Pd$_{2}$CuGa (space group P4/mmm, tetragonal), -1.6% biaxial strain in the (001) plane; GGA-PBEsol (remark: without LO-TO splitting); highest optical phonon frequency at Γ 239 cm⁻¹
AsAl$_{3}$N$_{3}$Sb (space group Cm, monoclinic); r²SCAN; DOS within ~0.2 eV of E$_{F}$ 0.050 states/eV per atom